First-principles data

[r²SCAN] SmSI in R-3m, rhombohedral: CBM effective mass = 1.43 m0
[r2SCAN+rVV10] TlGaSn2Se6 in P1, triclinic: Debye sound velocity = 1.43 km/s, highest acoustic velocity v_max over all propagation directions = 2.99 km/s, minimum acoustic velocity v_min over all propagation directions = 0.80 km/s, acoustic impedance Z (polycrystal) = 14.1 MRayl, Cahill–Watson–Pohl κL,min at T = 300 K = 0.30 W/mK
[r²SCAN] MgZr3P4 in Pm-3m, cubic: ρ = 4.69 g/cc, energy above the lowest-energy combination of other phases = 33 meV per atom, cohesive energy = 5.35 eV/atom, DOS at EF = 0.29 per eV per atom
[r²SCAN] Li6CaMg2Cu in R-3m, rhombohedral: maximum zone-center phonon frequency without the nonanalytic correction = 379 1/cm, lowest optical phonon frequency = 74 1/cm, in-phase vibration frequency of Ca and its periodic replicas = 108 1/cm